Simulation summary

With r2SCAN, we obtain for orthorhombic Ir₂Co [Cmcm] an ω_p of 3.87 eV, a √⟨v_F²⟩ of 3.15 ×10⁵ m/s, an electrical resistivity times electron MFP of 11.3 ×10⁻¹⁶ Ω m², a lowest Drude plasma frequency of 3.35 eV, a plasma frequency along the direction where it is highest of 4.17 eV and a resistivity–mean free path product along the best axis of 9.91 ×10⁻¹⁶ Ω m².
Calculations on cubic V₄NbHf [F4̄3m] with r2SCAN yield an ω_p of 3.22 eV, a √⟨v_F²⟩ of 2.10 ×10⁵ m/s, an electrical resistivity times electron MFP of 11.8 ×10⁻¹⁶ Ω m² and a spin polarization of the current of -1 %.
With r2SCAN, we obtain for orthorhombic In₂ZnPt₂RhY₃ [Amm2] an ω_p of 3.75 eV, a √⟨v_F²⟩ of 4.10 ×10⁵ m/s, an electrical resistivity times electron MFP of 15.6 ×10⁻¹⁶ Ω m², a lowest Drude plasma frequency of 3.17 eV, a plasma frequency along the direction where it is highest of 4.51 eV and a resistivity–mean free path product along the best axis of 10.7 ×10⁻¹⁶ Ω m².
With r2SCAN+rVV10, we obtain for Y6Ge2Te3S [C2/m] an ω_p of 3.48 eV, a √⟨v_F²⟩ of 6.29 ×10⁵ m/s, an electrical resistivity times electron MFP of 26.4 ×10⁻¹⁶ Ω m², a lowest Drude plasma frequency of 2.72 eV, a plasma frequency along the direction where it is highest of 3.88 eV and a resistivity–mean free path product along the best axis of 20.9 ×10⁻¹⁶ Ω m².
Calculations on monoclinic Al₂Au₄Gd₃ [C2/m] with r2SCAN yield an ω_p of 2.99 eV, a √⟨v_F²⟩ of 3.82 ×10⁵ m/s, an electrical resistivity times electron MFP of 22.5 ×10⁻¹⁶ Ω m², a lowest Drude plasma frequency of 2.30 eV, a plasma frequency along the direction where it is highest of 3.68 eV and a resistivity–mean free path product along the best axis of 15.6 ×10⁻¹⁶ Ω m².
Calculations on tetragonal ZnRhHf₂ [P4/mmm] with r2SCAN yield an ω_p of 4.46 eV, a √⟨v_F²⟩ of 5.09 ×10⁵ m/s, an electrical resistivity times electron MFP of 12.9 ×10⁻¹⁶ Ω m², a lowest Drude plasma frequency of 4.07 eV, a plasma frequency along the direction where it is highest of 4.65 eV and a resistivity–mean free path product along the best axis of 12.4 ×10⁻¹⁶ Ω m².
With r2SCAN, we obtain for tetragonal AgScSb₂ [P4/nmm] an ω_p of 4.53 eV, a √⟨v_F²⟩ of 7.75 ×10⁵ m/s, an electrical resistivity times electron MFP of 21.6 ×10⁻¹⁶ Ω m², a lowest Drude plasma frequency of 2.42 eV, a plasma frequency along the direction where it is highest of 5.27 eV and a resistivity–mean free path product along the best axis of 16.7 ×10⁻¹⁶ Ω m².
Calculations on hexagonal Sn₂Zn₃Ir₂ [P6₃/mmc] with r2SCAN yield an ω_p of 5.38 eV, a √⟨v_F²⟩ of 6.91 ×10⁵ m/s, an electrical resistivity times electron MFP of 12.2 ×10⁻¹⁶ Ω m², a lowest Drude plasma frequency of 3.95 eV, a plasma frequency along the direction where it is highest of 5.96 eV and a resistivity–mean free path product along the best axis of 10.0 ×10⁻¹⁶ Ω m².
Calculations on trigonal PdRh [P3m1] with r2SCAN yield an ω_p of 5.92 eV, a √⟨v_F²⟩ of 3.64 ×10⁵ m/s, an electrical resistivity times electron MFP of 6.08 ×10⁻¹⁶ Ω m², a lowest Drude plasma frequency of 4.74 eV, a plasma frequency along the direction where it is highest of 6.43 eV and a resistivity–mean free path product along the best axis of 5.20 ×10⁻¹⁶ Ω m².
With r2SCAN+rVV10, we obtain for trigonal Ca₂AgCs₃Cl₉ [P3̄m1] an ω_p of 0.45 eV, a √⟨v_F²⟩ of 0.64 ×10⁵ m/s, an electrical resistivity times electron MFP of 170 ×10⁻¹⁶ Ω m², a lowest Drude plasma frequency of 0.21 eV, a plasma frequency along the direction where it is highest of 0.53 eV and a resistivity–mean free path product along the best axis of 126 ×10⁻¹⁶ Ω m².
Calculations on orthorhombic IrDyGe [Pnma] with r2SCAN yield an ω_p of 2.81 eV, a √⟨v_F²⟩ of 4.24 ×10⁵ m/s, an electrical resistivity times electron MFP of 27.9 ×10⁻¹⁶ Ω m², a lowest Drude plasma frequency of 2.29 eV, a plasma frequency along the direction where it is highest of 3.11 eV and a resistivity–mean free path product along the best axis of 21.5 ×10⁻¹⁶ Ω m².
With r2SCAN, we obtain for monoclinic In₅Pt₂Ti₄ [P2/m] an ω_p of 2.22 eV, a √⟨v_F²⟩ of 3.30 ×10⁵ m/s, an electrical resistivity times electron MFP of 36.0 ×10⁻¹⁶ Ω m², a lowest Drude plasma frequency of 1.59 eV, a plasma frequency along the direction where it is highest of 3.05 eV and a resistivity–mean free path product along the best axis of 22.2 ×10⁻¹⁶ Ω m².